DFT results

At the B2GP-PLYP-D3(BJ)//ωB97X-D3(BJ) level, electron-impact cracking of TaF3(NH2) gas to TaF3⁺ + NH2 + 2e⁻ (remark: not checked against measurements) shows a thermochemical onset at 0 K of 11.91 eV.